Simulation summary

We ran rev-vdW-DF2 on SiH3N(CH3)2* → N(CH3)2* + SiH3* on Cl-precovered, Si-terminated TaSi2(10-12) (7.9 Cl/nm²) (lateral cell area: 1.53 nm²) (remark: the layer has a lower arrangement that the search missed; the surface itself rearranges; the layer rearranges into a higher form than its reference, and a lower one may exist; may include a further rebuilding of the surface) and found that its N-Si distance in the transition state (breaking bond) is 2.68 Å, its magnitude of the transition state's imaginary frequency (rigid slab) is 139 cm-1, its net Bader charge on the adsorbate in the transition state is -0.99 e and its zero-point correction to the forward barrier is -0.09 eV.
We ran optB88-vdW//rev-vdW-DF2 on the reaction 5/3 AlH3(N(CH3)3)(g) + WBr5(g) → W(s) + 5/3 AlBr3(g) + 5/3 N(CH3)3(g) + 5/2 H2(g) (remark: this method missed its lab check, putting depositions too far uphill) and found that its electronic reaction energy is -3.76 eV, its reaction free energy with each gas at 1 bar (200 °C) is -5.77 eV, its reaction free energy with each gas at 1 bar (300 °C) is -6.15 eV and its reaction free energy with each gas at 1 bar (400 °C) is -6.54 eV.
When the band of the torsion of OH bonded to Si (the 3rd highest in wavenumber of 3 such; one mode per cell) at the reacting site after the step O-Mo(NMe2)3* → O-MoH(NMe2)2* + MeN=CH2 (earlier: Mo(NMe2)4 binds at O-H and loses NMe2 as HNMe2) on (101) surface of α-cristobalite SiO2 with 4.9 Q³ silanols/nm² (A_cell = 1.6 nm²) is calculated with DFT (PBEsol) (remark: not checked against measurements; the product may have lower forms), the infrared intensity (per cell, field normal to the surface) is 0.1 km/mol.
When a wurtzite Al0.67Sc0.33N(0001) capacitor with short-circuited Pt(111) electrodes (8 cation planes thick, ordered alloy with zigzag chains of the rarer cation, fcc Pt strained to fit the film, single domain, with 1/3 O added for each outermost cation at its top interface, polarized toward the top interface) is calculated with r2SCAN+rVV10 (remark: not checked against measurements; an interface reacted), the out-of-plane zero-field polarization of the structure in the film's middle (counted from the layered hexagonal structure) is 100.7 μC/cm², the electric displacement field in the film's middle is 98.6 μC/cm² and the out-of-plane strain in the film's middle (relative to the bulk at the same in-plane lattice) is -0.5 %.
We ran BEEF-vdW on rev-vdW-DF2 geometries on an ordered monolayer of the thiol C4H10S (R-SH → RS* + H*, R = butyl, H* on a surface anion) on pristine (110) face of RuO2 (coverage 5.1 molecules nm⁻², 2 per surface cell) (remark: not checked against measurements; r2SCAN+rVV10's magnetism here may be an artefact) and found that its work function of the uncoated surface is 5.78 eV.
When 6-layer WS2 in AbA BcB CaC BcB CaC BcB stacking (anion positions in capital letters, lowest atomic plane first) is calculated with optB86b-vdW (remark: not checked against measurements), the mean electrostatic potential at layer 2's atoms minus layer 1's (from the bottom) is -49.6 mV, the mean electrostatic potential at layer 3's atoms minus layer 2's (from the bottom) is -56.7 mV, the mean electrostatic potential at layer 4's atoms minus layer 3's (from the bottom) is 56.4 mV, the mean electrostatic potential at layer 5's atoms minus layer 4's (from the bottom) is -56.5 mV and the mean electrostatic potential at layer 6's atoms minus layer 5's (from the bottom) is 48.9 mV.
When a complex of a Mg substitutional on Si and a C substitutional on Si in β-Si3N4 (minimum-energy configuration at every charge state) is calculated with hybrid DFT (HSE06) (remark: not checked against measurements), the change in formation energy at a hydrostatic volume change of -1.5% (charge -2, Fermi level at the valence band top) is 118 meV, the change in formation energy at a hydrostatic volume change of +1.5% (charge -2, Fermi level at the valence band top) is -135 meV, the change in formation energy at -2% biaxial strain in the (001) plane (charge -2, Fermi level at the valence band top) is 254 meV, the change in formation energy at +2% biaxial strain in the (001) plane (charge -2, Fermi level at the valence band top) is -465 meV, the change in formation energy at -1% strain under uniaxial stress along [100] in the most favourable orientation (charge -2, Fermi level at the valence band top) is -75 meV and the change in formation energy at +1% strain under uniaxial stress along [100] in the most favourable orientation (charge -2, Fermi level at the valence band top) is -164 meV.
We ran HISS + one-dimensional multiphonon theory with HSE06 coupling on a K substitutional on Ga in β-Ga2O3 (6-fold O-coordinated Ga site, mean distance 2.00 Å, total magnetic moment 1 μB for q = -1 and 0 μB for q = -2) (remark: one charge is never the lowest (negative U); the host also self-traps holes; from an extrapolated curve; near or past the s-wave limit, so it only shows fast capture; such values missed their lab check badly, and real capture can be far faster) and found that its direct multiphonon capture cross-section at 300 K (hole capture at charge -2) is 4.4e-15 cm².
When nitrogen on the oxygen site near the interface of a-HfO2 on a-InGa3Zn2O8 (1.9 Å deep in the a-HfO2 layer measured from interface 1, bonded to 3 Hf and 1 Zn) is calculated with TASK (remark: one site in one model; a metastable level in HSE06; the same calculation in HSE06 missed its lab check), the transition level above valence band of amorphous InGa3Zn2O8 (0/-1) is 1.33 eV.
We ran r2SCAN+rVV10 on the band of the antisymmetric C-H stretch of CH3 bonded to N (one mode per cell) at the reacting site after the step Ge-H* + Hf(NEtMe)4 → Ge-NEtMe* + HfH(NEtMe)3 on H-terminated Ge(100)-(2×1) (one H per dimer atom) (A_cell = 1.3 nm²) (remark: the product may have lower forms) and found that its harmonic wavenumber is 3076 cm-1, its anharmonic wavenumber (Morse estimate) is 2938 cm-1 and its harmonic wavenumber with D in place of H is 2279 cm-1.
We ran optB88-vdW//rev-vdW-DF2 on Al(CH3)Cl2 on the θ-CuAl2(101) surface terminated by Al and Cu (remark: the same calculation in rev-vdW-DF2 missed its lab check) and found that its adsorption energy (negative if bound) is -1.44 eV and its formation energy (against Al(s), CH4(g), HCl(g) and H2(g)) is -3.22 eV.
We ran DD-r2SCAN on a complex of the vanadium interstitial and Au at a substitutional site in Si (total magnetic moment 2 μB for q = +2 and 1 μB for q = +1) (remark: may be a broken-symmetry spin state; such values missed their lab check) and found that its vertical emission energy if radiative (electron capture at charge +2) is 1.01 eV and its vertical photoionization energy (hole release from charge +2) is 0.14 eV.